First-principles data

| Compound | Symmetry | System | expt. | Method | Remark | Theoretical band gap Eg [eV] |
|---|---|---|---|---|---|---|
| triclinic NiP3O9 | P1 | - | - | r²SCAN | - | 0.3 |
| hexagonal EuSrNBr | P63mc | - | - | r²SCAN | - | 0.2 |
| Er3Au3Sb4 | I-43d | - | - | HSE06 | 4f levels left out | 1.0 |
| monoclinic WBiLuO6 | P21 | - | - | HSE06 | - | 3.5 |
| tetragonal KBrF2 | P4/mmm | - | - | HSE06 | - | 3.1 |
| monoclinic Ag2NaSbS3 | Cc | - | - | r²SCAN+rVV10 | - | 1.7 |
| Tm2O2Se | P63/mmc | - | - | HSE06 | 4f levels left out | 3.0 |
| triclinic SiIF5 | P1 | - | - | r²SCAN+D4 | - | 2.4 |
| monoclinic NbLiF6 | C2/m | - | - | r²SCAN | - | 6.0 |
| hexagonal SrLiAs | P63/mmc | - | - | HSE06 | - | 1.9 |
| Ni | - | spin-restricted | Ni (Fm-3m): band gap = 0 eV (a metal, no gap) | r²SCAN | - | 0.0 |
| orthorhombic SrLiSb | Pnma | - | - | r²SCANh | - | 1.4 |
| hexagonal NbLi4S2Cl3 | P63/mmc | - | - | HSE06 | - | 1.4 |
| monoclinic MoK2O2S2 | C2/c | - | - | r²SCAN+rVV10 | - | 2.2 |
| orthorhombic NiCs2P2 | Cmcm | - | - | HSE06 with spin-orbit coupling | - | 1.6 |
| rhombohedral GeAs2Te | R-3m | - | - | HSE06 | - | 0.0 |